Relaxed structures from a DFT study of the etch step (*Ge)SiH(OH)2 + H2O(g) → *GeH + SiH(OH)3(g) (H2O breaking the last Si-Ge back bond) on Ge(111), with one H on each top Ge atom

They can include metastable forms, forms that only their symmetry keeps from distorting, and reference structures, such as a clean host or a free molecule. Many lattices were held, and may come from another functional. Learned potentials proposed many of the starting structures, and made any amorphous part.

A slab (54 Ge, 20 H, 2 O and 1 Si atoms), relaxed in r2SCAN+rVV10 with the first 27 atoms held:
77
Lattice="11.9997 0 0 -5.9999 10.3921 0 0 0 25" pbc="T T F"
H 0 0 6
H 4 0 6
H 8 0 6
H -2 3.464 6
H 2 3.464 6
H 6 3.464 6
H -4 6.928 6
H 0 6.928 6
H 4 6.928 6
Ge 0 0 7.541
Ge 4 0 7.541
Ge 8 0 7.541
Ge -2 3.464 7.541
Ge 2 3.464 7.541
Ge 6 3.464 7.541
Ge -4 6.928 7.541
Ge 0 6.928 7.541
Ge 4 6.928 7.541
Ge 0 2.309 8.358
Ge 4 2.309 8.358
Ge 8 2.309 8.358
Ge -2 5.773 8.358
Ge 2 5.773 8.358
Ge 6 5.773 8.358
Ge -4 9.237 8.358
Ge 0 9.237 8.358
Ge 4 9.237 8.358
Ge -0.001 2.307 10.796
Ge 3.999 2.307 10.796
Ge 7.997 2.305 10.798
Ge -2.006 5.769 10.797
Ge 1.999 5.769 10.796
Ge 5.995 5.771 10.796
Ge -4.003 9.238 10.795
Ge -0.003 9.234 10.796
Ge 3.998 9.236 10.796
Ge 5.999 1.15 11.618
Ge 2.001 1.153 11.617
Ge 10 1.151 11.617
Ge -0.003 4.616 11.613
Ge 3.999 4.614 11.618
Ge 7.995 4.614 11.617
Ge -2.003 8.079 11.611
Ge 1.999 8.078 11.61
Ge 5.999 8.08 11.612
Ge 1.99 1.15 14.059
Ge 5.987 1.153 14.063
Ge 9.999 1.15 14.063
Ge -0.003 4.612 14.057
Ge 3.994 4.622 14.061
Ge 7.991 4.606 14.063
Ge -1.999 8.083 14.054
Ge 2.009 8.064 14.052
Ge 5.977 8.076 14.055
Ge 1.998 3.458 14.844
Ge 9.997 3.46 14.847
Ge 0 6.922 14.837
Ge 7.994 6.926 14.82
Ge -2.009 10.388 14.848
Ge 1.994 10.38 14.827
Ge 5.99 3.46 14.855
Ge 3.994 6.917 14.897
Ge 5.997 10.383 14.851
H -1.997 3.458 16.397
H 1.998 3.455 16.393
H 5.997 3.454 16.403
H -3.978 6.938 16.38
H 0.009 6.928 16.389
H -5.991 10.386 16.4
H -2.005 10.383 16.398
H 1.996 10.38 16.388
Si 4.079 6.994 17.287
H 3.301 9.127 17.352
H 6.315 6.754 17.486
O 5.494 6.384 17.826
O 3.958 8.557 17.767
H 3.035 6.136 17.891

A slab (54 Ge, 20 H, 2 O and 1 Si atoms), relaxed in r2SCAN+rVV10 with the first 27 atoms held:
77
Lattice="11.9997 0 0 -5.9999 10.3921 0 0 0 25" pbc="T T F"
H 0 0 6
H 4 0 6
H 8 0 6
H -2 3.464 6
H 2 3.464 6
H 6 3.464 6
H -4 6.928 6
H 0 6.928 6
H 4 6.928 6
Ge 0 0 7.541
Ge 4 0 7.541
Ge 8 0 7.541
Ge -2 3.464 7.541
Ge 2 3.464 7.541
Ge 6 3.464 7.541
Ge -4 6.928 7.541
Ge 0 6.928 7.541
Ge 4 6.928 7.541
Ge 0 2.309 8.358
Ge 4 2.309 8.358
Ge 8 2.309 8.358
Ge -2 5.773 8.358
Ge 2 5.773 8.358
Ge 6 5.773 8.358
Ge -4 9.237 8.358
Ge 0 9.237 8.358
Ge 4 9.237 8.358
Ge -0.012 2.309 10.797
Ge 3.988 2.308 10.793
Ge 7.989 2.307 10.796
Ge -2.011 5.772 10.797
Ge 1.99 5.772 10.797
Ge 5.987 5.772 10.797
Ge -4.01 9.236 10.796
Ge -0.008 9.237 10.796
Ge 3.992 9.237 10.796
Ge 1.99 1.154 11.611
Ge 5.988 1.154 11.612
Ge 9.99 1.152 11.619
Ge -0.009 4.618 11.617
Ge 3.989 4.615 11.615
Ge 7.988 4.617 11.612
Ge -2.007 8.082 11.614
Ge 1.993 8.081 11.614
Ge 5.992 8.081 11.616
Ge 9.994 1.148 14.065
Ge 1.989 1.155 14.051
Ge 5.996 1.151 14.054
Ge -0.006 4.61 14.063
Ge 3.991 4.62 14.058
Ge 7.991 4.619 14.055
Ge -2.011 8.088 14.059
Ge 2.014 8.079 14.059
Ge 5.989 8.085 14.06
Ge 3.993 0.006 14.842
Ge 1.997 3.459 14.849
Ge 5.994 3.46 14.839
Ge 9.989 3.46 14.841
Ge -0.002 6.928 14.824
Ge 7.992 6.928 14.841
Ge 1.993 10.388 14.849
Ge 11.998 0 14.85
Ge 4.008 6.917 14.879
H 0.026 0.015 16.397
H 3.997 0.002 16.393
H 7.976 0.002 16.397
H 1.999 3.45 16.398
H 6.002 3.456 16.39
H 9.993 3.468 16.392
H -0.008 6.935 16.388
H 8 6.924 16.393
Si 3.899 6.943 17.254
H 1.673 6.556 17.37
O 4.058 8.542 17.608
O 2.497 6.283 17.792
H 4.948 6.144 17.928
H 4.114 8.801 18.532

A slab (54 Ge, 20 H, 2 O and 1 Si atoms), relaxed in r2SCAN+rVV10 with the first 27 atoms held:
77
Lattice="11.9997 0 0 -5.9999 10.3921 0 0 0 25" pbc="T T F"
H 0 0 6
H 4 0 6
H 8 0 6
H -2 3.464 6
H 2 3.464 6
H 6 3.464 6
H -4 6.928 6
H 0 6.928 6
H 4 6.928 6
Ge 0 0 7.541
Ge 4 0 7.541
Ge 8 0 7.541
Ge -2 3.464 7.541
Ge 2 3.464 7.541
Ge 6 3.464 7.541
Ge -4 6.928 7.541
Ge 0 6.928 7.541
Ge 4 6.928 7.541
Ge 0 2.309 8.358
Ge 4 2.309 8.358
Ge 8 2.309 8.358
Ge -2 5.773 8.358
Ge 2 5.773 8.358
Ge 6 5.773 8.358
Ge -4 9.237 8.358
Ge 0 9.237 8.358
Ge 4 9.237 8.358
Ge -0.002 2.301 10.796
Ge 3.995 2.301 10.796
Ge 7.993 2.298 10.797
Ge -2.006 5.759 10.798
Ge 2 5.766 10.797
Ge 5.992 5.765 10.796
Ge -4.003 9.228 10.795
Ge -0.006 9.227 10.796
Ge 3.999 9.232 10.796
Ge 1.998 1.143 11.614
Ge 5.995 1.143 11.615
Ge 9.998 1.147 11.616
Ge 0.001 4.611 11.614
Ge 3.998 4.607 11.622
Ge 7.993 4.608 11.617
Ge -2.004 8.068 11.616
Ge 1.998 8.076 11.61
Ge 5.999 8.073 11.612
Ge 2.001 1.147 14.056
Ge 6.003 1.148 14.058
Ge 10.004 1.143 14.061
Ge 0.008 4.6 14.059
Ge 4 4.621 14.066
Ge 7.997 4.6 14.062
Ge -1.996 8.077 14.064
Ge 2.017 8.076 14.052
Ge 5.989 8.073 14.053
Ge 10.004 3.453 14.843
Ge 0.012 6.916 14.829
Ge 7.996 6.916 14.829
Ge -5.993 10.381 14.844
Ge -1.997 10.387 14.842
Ge 2.003 10.383 14.844
Ge 2.01 3.451 14.852
Ge 5.996 3.453 14.851
Ge 4.003 6.923 14.886
H 2.003 3.439 16.399
H 6.007 3.444 16.399
H -1.993 3.455 16.393
H 0.02 6.92 16.389
H 7.992 6.918 16.39
H -5.987 10.377 16.395
H -1.995 10.386 16.393
H 2.004 10.381 16.395
Si 3.994 6.899 17.274
H 6.161 6.333 17.53
H 1.836 6.365 17.63
O 2.719 6.033 17.821
O 5.288 6.077 17.842
H 3.958 8.296 17.788

A slab (54 Ge, 20 H, 2 O and 1 Si atoms), relaxed in r2SCAN+rVV10 with the first 27 atoms held:
77
Lattice="11.9997 0 0 -5.9999 10.3921 0 0 0 27.5" pbc="T T F"
H 0 0 6
H 4 0 6
H 8 0 6
H -2 3.464 6
H 2 3.464 6
H 6 3.464 6
H -4 6.928 6
H 0 6.928 6
H 4 6.928 6
Ge 0 0 7.541
Ge 4 0 7.541
Ge 8 0 7.541
Ge -2 3.464 7.541
Ge 2 3.464 7.541
Ge 6 3.464 7.541
Ge -4 6.928 7.541
Ge 0 6.928 7.541
Ge 4 6.928 7.541
Ge 0 2.309 8.358
Ge 4 2.309 8.358
Ge 8 2.309 8.358
Ge -2 5.773 8.358
Ge 2 5.773 8.358
Ge 6 5.773 8.358
Ge -4 9.237 8.358
Ge 0 9.237 8.358
Ge 4 9.237 8.358
Ge 0.004 2.31 10.795
Ge 4.002 2.314 10.795
Ge 8.002 2.308 10.797
Ge -1.997 5.77 10.795
Ge 2.004 5.775 10.795
Ge 6.001 5.771 10.795
Ge -3.996 9.239 10.794
Ge 0.004 9.239 10.793
Ge 4.006 9.239 10.794
Ge 2.006 1.156 11.611
Ge 6.003 1.155 11.613
Ge 10.005 1.154 11.617
Ge 0.006 4.619 11.614
Ge 4.004 4.619 11.619
Ge 8.003 4.618 11.616
Ge -1.994 8.081 11.608
Ge 2.006 8.085 11.604
Ge 6.006 8.08 11.61
Ge -1.988 8.082 14.05
Ge 2.017 8.068 14.043
Ge 2.004 1.153 14.052
Ge 5.998 1.158 14.057
Ge 10.013 1.154 14.062
Ge 0.006 4.612 14.057
Ge 4.002 4.625 14.062
Ge 8.002 4.61 14.062
Ge 5.984 8.077 14.051
Ge 2.008 3.458 14.846
Ge -3.997 6.93 14.819
Ge 0.013 6.924 14.835
Ge -5.987 10.385 14.846
Ge -1.996 10.388 14.841
Ge 2.006 10.384 14.818
Ge -1.993 3.463 14.85
Ge 6 3.464 14.857
Ge 3.999 6.92 14.889
H 2.003 3.45 16.396
H -1.988 3.463 16.4
H 6.007 3.453 16.405
H -3.973 6.941 16.378
H 0.018 6.931 16.386
H -5.977 10.386 16.395
H -1.995 10.382 16.391
H 2.001 10.379 16.38
Si 4.074 6.99 17.277
H 3.282 9.116 17.356
H 6.309 6.753 17.477
O 5.489 6.38 17.817
O 3.946 8.55 17.764
H 3.031 6.125 17.875

A slab (54 Ge, 22 H, 3 O and 1 Si atoms), relaxed in r2SCAN+rVV10 with the first 27 atoms held:
80
Lattice="11.9997 0 0 -5.9999 10.3921 0 0 0 27.5" pbc="T T F"
H 0 0 6
H 4 0 6
H 8 0 6
H -2 3.464 6
H 2 3.464 6
H 6 3.464 6
H -4 6.928 6
H 0 6.928 6
H 4 6.928 6
Ge 0 0 7.541
Ge 4 0 7.541
Ge 8 0 7.541
Ge -2 3.464 7.541
Ge 2 3.464 7.541
Ge 6 3.464 7.541
Ge -4 6.928 7.541
Ge 0 6.928 7.541
Ge 4 6.928 7.541
Ge 0 2.309 8.358
Ge 4 2.309 8.358
Ge 8 2.309 8.358
Ge -2 5.773 8.358
Ge 2 5.773 8.358
Ge 6 5.773 8.358
Ge -4 9.237 8.358
Ge 0 9.237 8.358
Ge 4 9.237 8.358
Ge 0.001 2.31 10.795
Ge 4 2.311 10.796
Ge 8.001 2.308 10.794
Ge -1.997 5.772 10.795
Ge 2.005 5.772 10.798
Ge 5.997 5.772 10.796
Ge -4.001 9.238 10.792
Ge 0.004 9.238 10.796
Ge 4 9.238 10.795
Ge 2.002 1.153 11.611
Ge 6.001 1.155 11.613
Ge 10.002 1.155 11.614
Ge 0.005 4.619 11.617
Ge 4.003 4.616 11.628
Ge 8.001 4.618 11.609
Ge -1.999 8.083 11.605
Ge 2.003 8.081 11.616
Ge 6.001 8.082 11.61
Ge -2 8.093 14.048
Ge 1.998 1.154 14.051
Ge 6.004 1.158 14.056
Ge 10.003 1.153 14.059
Ge 0.008 4.605 14.063
Ge 4.001 4.634 14.074
Ge 7.999 4.61 14.052
Ge 2.03 8.081 14.061
Ge 5.979 8.082 14.053
Ge 4.002 0.007 14.839
Ge 8.002 0 14.847
Ge -1.998 3.463 14.848
Ge 0.008 6.931 14.808
Ge 7.997 6.927 14.813
Ge -5.997 10.389 14.85
Ge 2.012 3.456 14.855
Ge 5.998 3.466 14.853
Ge 4.009 6.926 14.918
H 8.008 0.005 16.397
H 1.994 3.421 16.4
H -1.992 3.468 16.4
H 6.02 3.465 16.402
H -3.981 6.914 16.375
H -0.018 6.963 16.372
H -5.994 10.389 16.398
H -1.991 10.389 16.39
Si 4.016 6.937 17.319
H 6.282 7.026 17.415
H 0.422 5.631 17.592
H 3.082 7.979 17.818
O 3.598 5.463 17.861
O 5.498 7.365 17.858
H 2.65 5.287 18.03
O 0.895 5.13 18.273
H 0.569 5.478 19.109

A slab (54 Ge, 22 H, 3 O and 1 Si atoms), relaxed in r2SCAN+rVV10 with the first 27 atoms held:
80
Lattice="11.9997 0 0 -5.9999 10.3921 0 0 0 27.5" pbc="T T F"
H 0 0 6
H 4 0 6
H 8 0 6
H -2 3.464 6
H 2 3.464 6
H 6 3.464 6
H -4 6.928 6
H 0 6.928 6
H 4 6.928 6
Ge 0 0 7.541
Ge 4 0 7.541
Ge 8 0 7.541
Ge -2 3.464 7.541
Ge 2 3.464 7.541
Ge 6 3.464 7.541
Ge -4 6.928 7.541
Ge 0 6.928 7.541
Ge 4 6.928 7.541
Ge 0 2.309 8.358
Ge 4 2.309 8.358
Ge 8 2.309 8.358
Ge -2 5.773 8.358
Ge 2 5.773 8.358
Ge 6 5.773 8.358
Ge -4 9.237 8.358
Ge 0 9.237 8.358
Ge 4 9.237 8.358
Ge 0 2.309 10.795
Ge 3.998 2.314 10.794
Ge 7.998 2.31 10.793
Ge -1.999 5.774 10.795
Ge 2.001 5.771 10.797
Ge 5.996 5.772 10.795
Ge -3.997 9.235 10.795
Ge -0.001 9.233 10.792
Ge 3.999 9.238 10.795
Ge 2.002 1.153 11.609
Ge 5.998 1.15 11.6
Ge 9.999 1.156 11.613
Ge 0 4.617 11.614
Ge 4 4.619 11.628
Ge 8.001 4.62 11.606
Ge -1.998 8.081 11.623
Ge 2.001 8.081 11.612
Ge 6.002 8.082 11.61
Ge 5.996 1.146 14.037
Ge 8.002 4.62 14.047
Ge 2.002 1.152 14.051
Ge 9.994 1.159 14.057
Ge 0.001 4.613 14.059
Ge 4 4.618 14.078
Ge -1.998 8.079 14.07
Ge 1.998 8.085 14.055
Ge 6.003 8.085 14.051
Ge -0.001 0.003 14.837
Ge 4.002 0 14.848
Ge 7.995 0.002 14.844
Ge 6.01 3.45 14.822
Ge 9.997 3.467 14.849
Ge 0.006 6.921 14.849
Ge 4.002 6.936 14.833
Ge 7.998 6.924 14.849
Ge 1.999 3.456 14.853
H 0.006 0 16.387
H 4.016 0.022 16.4
H 7.982 0.017 16.393
H 1.999 3.43 16.403
H 6.058 3.422 16.369
H 9.985 3.473 16.399
H 0.02 6.914 16.399
H 7.993 6.915 16.398
H 3.994 6.973 16.376
H 4.583 2.746 17.75
H 5.396 6.26 17.846
O 5.621 5.411 18.239
O 3.036 5.309 18.399
O 4.517 3.017 18.671
H 2.191 5.027 18.756
Si 4.404 4.612 18.98
H 4.475 4.704 20.447

A slab (54 Ge, 22 H, 3 O and 1 Si atoms), relaxed in r2SCAN+rVV10 with the first 27 atoms held:
80
Lattice="11.9997 0 0 -5.9999 10.3921 0 0 0 27.5" pbc="T T F"
H 0 0 6
H 4 0 6
H 8 0 6
H -2 3.464 6
H 2 3.464 6
H 6 3.464 6
H -4 6.928 6
H 0 6.928 6
H 4 6.928 6
Ge 0 0 7.541
Ge 4 0 7.541
Ge 8 0 7.541
Ge -2 3.464 7.541
Ge 2 3.464 7.541
Ge 6 3.464 7.541
Ge -4 6.928 7.541
Ge 0 6.928 7.541
Ge 4 6.928 7.541
Ge 0 2.309 8.358
Ge 4 2.309 8.358
Ge 8 2.309 8.358
Ge -2 5.773 8.358
Ge 2 5.773 8.358
Ge 6 5.773 8.358
Ge -4 9.237 8.358
Ge 0 9.237 8.358
Ge 4 9.237 8.358
Ge 0 2.308 10.795
Ge 4 2.31 10.792
Ge 8 2.307 10.794
Ge -2.001 5.771 10.794
Ge 2.002 5.771 10.793
Ge 6.002 5.776 10.796
Ge -4.002 9.236 10.797
Ge 0 9.233 10.793
Ge 4.007 9.232 10.796
Ge 10 1.15 11.61
Ge 2.003 1.154 11.61
Ge 5.999 1.151 11.605
Ge 0.002 4.617 11.612
Ge 4.004 4.617 11.61
Ge 8.001 4.616 11.612
Ge -1.999 8.08 11.613
Ge 2.003 8.08 11.606
Ge 6.005 8.08 11.633
Ge 5.996 1.156 14.045
Ge 4.005 4.628 14.05
Ge 2.025 8.068 14.048
Ge 2.002 1.152 14.052
Ge 10.004 1.15 14.053
Ge 0.003 4.609 14.056
Ge 8 4.62 14.055
Ge -2.007 8.083 14.058
Ge 5.99 8.068 14.08
Ge 4.005 0 14.843
Ge 2.012 3.461 14.837
Ge 6.003 3.462 14.841
Ge 9.999 3.46 14.84
Ge 0.007 6.927 14.818
Ge -5.993 10.386 14.842
Ge 1.995 10.386 14.82
Ge 4.002 6.914 14.905
Ge 8 6.923 14.859
H 0.019 0.024 16.392
H 4.012 0.001 16.393
H 7.969 0.007 16.374
H 2.008 3.464 16.389
H 6.012 3.451 16.391
H 10.006 3.451 16.392
H -3.982 6.91 16.407
H 0.014 6.92 16.38
Si 3.971 6.899 17.306
H 1.738 7.356 17.431
H 9.875 0.446 17.834
H 4.07 5.499 17.784
O 2.576 7.629 17.822
O 5.206 7.746 17.926
H 5.008 8.691 18.101
H 3.144 9.58 18.326
O 3.95 10.105 18.454

A slab (54 Ge, 22 H, 3 O and 1 Si atoms), relaxed in r2SCAN+rVV10 with the first 27 atoms held:
80
Lattice="11.9997 0 0 -5.9999 10.3921 0 0 0 27.5" pbc="T T F"
H 0 0 6
H 4 0 6
H 8 0 6
H -2 3.464 6
H 2 3.464 6
H 6 3.464 6
H -4 6.928 6
H 0 6.928 6
H 4 6.928 6
Ge 0 0 7.541
Ge 4 0 7.541
Ge 8 0 7.541
Ge -2 3.464 7.541
Ge 2 3.464 7.541
Ge 6 3.464 7.541
Ge -4 6.928 7.541
Ge 0 6.928 7.541
Ge 4 6.928 7.541
Ge 0 2.309 8.358
Ge 4 2.309 8.358
Ge 8 2.309 8.358
Ge -2 5.773 8.358
Ge 2 5.773 8.358
Ge 6 5.773 8.358
Ge -4 9.237 8.358
Ge 0 9.237 8.358
Ge 4 9.237 8.358
Ge 0 2.312 10.795
Ge 4.002 2.311 10.793
Ge 7.999 2.308 10.794
Ge -2 5.769 10.795
Ge 2.001 5.777 10.795
Ge 6.002 5.774 10.797
Ge -4.001 9.231 10.794
Ge 0 9.236 10.792
Ge 4.003 9.233 10.797
Ge 2.003 1.15 11.6
Ge 6 1.152 11.611
Ge 10.001 1.152 11.609
Ge 0.004 4.62 11.617
Ge 4.002 4.619 11.612
Ge 8.001 4.614 11.616
Ge -1.998 8.079 11.606
Ge 2 8.084 11.611
Ge 6.003 8.079 11.628
Ge 2.016 1.144 14.041
Ge -1.997 8.07 14.046
Ge 6.005 1.155 14.055
Ge 9.992 1.155 14.052
Ge -0.004 4.62 14.063
Ge 4.012 4.636 14.054
Ge 7.997 4.611 14.061
Ge 2.013 8.069 14.052
Ge 5.992 8.053 14.076
Ge 2.009 3.458 14.812
Ge 0.007 6.93 14.848
Ge -5.996 10.386 14.803
Ge -1.988 10.377 14.835
Ge 2.001 10.379 14.839
Ge 5.997 3.46 14.857
Ge 10 3.46 14.85
Ge -3.986 6.916 14.85
Ge 3.992 6.926 14.911
H 0.004 0.041 16.368
H 2.012 3.419 16.373
H -1.993 3.451 16.401
H 5.996 3.455 16.405
H -3.945 6.908 16.396
H 0.002 6.934 16.397
H -2.001 10.379 16.386
H 2.005 10.389 16.389
H 2.716 4.963 17.334
Si 3.965 6.855 17.302
H -5.156 9.265 17.545
O 2.808 5.808 17.787
O 5.434 6.406 17.838
H 3.572 8.176 17.856
H 6.073 7.129 18.007
O -4.968 8.626 18.247
H -5.165 9.093 19.066

A slab (54 Ge, 22 H, 3 O and 1 Si atoms), relaxed in r2SCAN+rVV10 with the first 27 atoms held:
80
Lattice="11.9997 0 0 -5.9999 10.3921 0 0 0 27.5" pbc="T T F"
H 0 0 6
H 4 0 6
H 8 0 6
H -2 3.464 6
H 2 3.464 6
H 6 3.464 6
H -4 6.928 6
H 0 6.928 6
H 4 6.928 6
Ge 0 0 7.541
Ge 4 0 7.541
Ge 8 0 7.541
Ge -2 3.464 7.541
Ge 2 3.464 7.541
Ge 6 3.464 7.541
Ge -4 6.928 7.541
Ge 0 6.928 7.541
Ge 4 6.928 7.541
Ge 0 2.309 8.358
Ge 4 2.309 8.358
Ge 8 2.309 8.358
Ge -2 5.773 8.358
Ge 2 5.773 8.358
Ge 6 5.773 8.358
Ge -4 9.237 8.358
Ge 0 9.237 8.358
Ge 4 9.237 8.358
Ge 0.002 2.307 10.795
Ge 4.004 2.31 10.8
Ge 7.996 2.305 10.795
Ge -1.999 5.774 10.788
Ge 2.006 5.769 10.798
Ge 5.993 5.769 10.795
Ge -3.998 9.24 10.795
Ge 0 9.237 10.796
Ge 3.998 9.237 10.793
Ge 6 1.15 11.628
Ge 2.005 1.156 11.62
Ge 10 1.153 11.61
Ge 0.001 4.618 11.603
Ge 4.002 4.613 11.638
Ge 8.002 4.619 11.594
Ge -1.999 8.081 11.613
Ge 2.002 8.079 11.611
Ge 6.001 8.081 11.6
Ge 0.004 4.615 14.041
Ge 8.001 4.615 14.028
Ge 5.989 8.073 14.042
Ge 2.013 1.161 14.066
Ge 6.005 1.15 14.073
Ge 9.992 1.156 14.053
Ge 4.004 4.615 14.09
Ge -1.993 8.09 14.057
Ge 2.008 8.078 14.055
Ge -1.998 3.469 14.828
Ge 6.022 3.46 14.846
Ge 0.004 6.921 14.834
Ge 8 6.924 14.818
Ge -5.997 10.391 14.813
Ge 4.005 0.001 14.867
Ge 1.993 3.467 14.861
Ge 3.999 6.924 14.882
Ge 2.005 10.383 14.856
H 0.01 -0.001 16.375
H -2.005 3.474 16.379
H 1.949 3.475 16.404
H 6.132 3.455 16.386
H 0.003 6.912 16.385
H 7.975 6.904 16.377
H -1.997 10.375 16.413
H 2.022 10.38 16.405
Si 4.082 6.94 17.266
H 5.014 9.011 17.276
H 6.026 5.782 17.477
O 5.118 5.762 17.796
O 4.47 8.429 17.818
O 4.17 2.986 17.904
H 2.801 6.562 17.895
H 4.473 3.905 17.976
H 3.661 2.831 18.705

A slab (54 Ge, 22 H, 3 O and 1 Si atoms), relaxed in r2SCAN+rVV10 with the first 27 atoms held:
80
Lattice="11.9997 0 0 -5.9999 10.3921 0 0 0 27.5" pbc="T T F"
H 0 0 6
H 4 0 6
H 8 0 6
H -2 3.464 6
H 2 3.464 6
H 6 3.464 6
H -4 6.928 6
H 0 6.928 6
H 4 6.928 6
Ge 0 0 7.541
Ge 4 0 7.541
Ge 8 0 7.541
Ge -2 3.464 7.541
Ge 2 3.464 7.541
Ge 6 3.464 7.541
Ge -4 6.928 7.541
Ge 0 6.928 7.541
Ge 4 6.928 7.541
Ge 0 2.309 8.358
Ge 4 2.309 8.358
Ge 8 2.309 8.358
Ge -2 5.773 8.358
Ge 2 5.773 8.358
Ge 6 5.773 8.358
Ge -4 9.237 8.358
Ge 0 9.237 8.358
Ge 4 9.237 8.358
Ge 0.002 2.309 10.795
Ge 4.005 2.309 10.798
Ge 7.997 2.307 10.793
Ge -1.996 5.775 10.79
Ge 2.007 5.77 10.797
Ge 5.996 5.77 10.793
Ge -3.997 9.242 10.796
Ge 0.001 9.236 10.796
Ge 3.996 9.238 10.793
Ge 6.002 1.149 11.622
Ge 2.005 1.157 11.62
Ge 10 1.154 11.61
Ge 0.003 4.619 11.607
Ge 4.004 4.613 11.63
Ge 8.004 4.62 11.596
Ge -1.999 8.081 11.614
Ge 2.001 8.08 11.615
Ge 6 8.082 11.597
Ge 0.008 4.615 14.047
Ge 8.003 4.614 14.031
Ge 5.986 8.074 14.036
Ge 6.005 1.149 14.066
Ge 2.013 1.164 14.066
Ge 9.991 1.157 14.053
Ge 4.006 4.615 14.079
Ge -1.995 8.088 14.06
Ge 2.005 8.08 14.059
Ge -1.996 3.469 14.83
Ge 6.021 3.458 14.84
Ge 0.003 6.921 14.84
Ge 7.995 6.923 14.815
Ge -5.997 10.391 14.808
Ge 4.004 0 14.86
Ge 2 3.468 14.864
Ge 3.998 6.923 14.877
Ge 2.003 10.386 14.856
H -2.002 3.473 16.381
H 1.976 3.477 16.408
H 6.105 3.452 16.382
H 0.002 6.912 16.39
H 7.964 6.899 16.376
H -5.991 10.384 16.37
H -1.997 10.378 16.407
H 2.019 10.387 16.405
Si 4.093 6.949 17.261
H 5.021 9.019 17.309
H 6.064 5.82 17.402
O 5.182 5.819 17.789
O 4.405 8.461 17.799
H 2.834 6.528 17.906
O 4.176 3.08 17.973
H 4.513 3.989 18.016
H 3.811 2.912 18.846

A free molecule (4 H, 3 O and 1 Si atoms), relaxed in r2SCAN+rVV10:
8
pbc="F F F"
Si 0.3 0.302 0.297
H 1.148 1.151 1.13
O 1.302 -0.614 -0.616
H 0.956 -1.253 -1.241
O -0.618 1.303 -0.615
H -1.244 0.955 -1.252
O -0.604 -0.604 1.316
H -1.24 -1.238 0.982
